Simulation summary

Q: What does DFT (PBE) give for AlGaNSb [R3m]?
A: The formation energy per atom is -0.33 eV atom⁻¹.

Q: What does MACE-MPA-0 (machine-learned potential) give for NbTaP2 [Imm2] (uniaxial [100] strain of -0.5%)?
A: The mean atomic volume is 15.5 Å³/atom.

Task: estimate the DFT (PBE) result for Ga2SbAs [P-4m2].
Answer: theoretical smallest valence-to-conduction band gap at the same k-point 0.277 eV
In the lab, GaAs0.5Sb0.5 (alloy, F-43m) shows a band gap of 0.81 eV.

Q: What does DFT (r2SCAN) give for a sheet of MoReS4?
A: The IP is 4.91 eV.

Q: What does PBE+D4 give for LaLuAl2O6 [I-42m] (-2% biaxial strain in the (001) plane)?
A: The harmonic mean of the directional hole effective masses is 0.928 m_e.

Q: What does DFT (PBEsol) give for Sn3Si5 [Amm2]?
A: The mean atomic volume is 24.9 Å³/atom.

Q: What does DFT (r2SCAN) give for TaW3O8 [P2/m]?
A: The mean atomic volume is 11.2 Å³/atom.

Q: What does hybrid DFT (HSE06) give for MoWSi4 [P2]?
A: The theoretical electronic band gap is 0.35 eV.

Q: What does SevenNet-0 (machine-learned potential) give for Ni3PtGeSi3 [Pm] (under biaxial strain of -0.8% in the (001) plane)?
A: The strain energy is 0.854 meV atom⁻¹ and the mean in-plane stress (negative in compression) is -1.277 GPa.

Q: What does DFT (PBEsol) give for Pb2Si2CGe3 [Pm] (constrained to the Sn2Si2CGe3 lattice)?
A: The density of states N(E) averaged over approximately E_F ± 0.2 eV is 0.113 states/eV per atom.

Q: What does hybrid DFT (HSE06) give for NaSr2AsCl2 [P-6m2]?
A: The theoretical smallest valence-to-conduction band gap at the same k-point is 0.763 eV.

Q: What does rev-vdW-DF2 give for CdBaF4 [R-3m] (remark: doubtful)?
A: The harmonic mean of the directional hole effective masses is 5.491 m_e.

Task: estimate the GW (G0W0 from PBE) result for silver bifluoride [R-3m] (at 8 GPa).
Answer: theoretical electronic band gap 3.41 eV

Task: estimate the PBE+D4 result for Hg2PCl [P3m1] (constrained to the Cd2PCl lattice) (remark: without LO-TO splitting).
Answer: maximum zone-center phonon frequency (no LO-TO splitting) 290 cm^-1

Task: estimate the DFT (LDA) result for Sn2GeSiS8 [Cmm2].
Answer: formation energy per atom -0.30 eV atom⁻¹

Q: What does WC give for GaIn3 [Cmmm]?
A: The theoretical electronic band gap is 0.00 eV.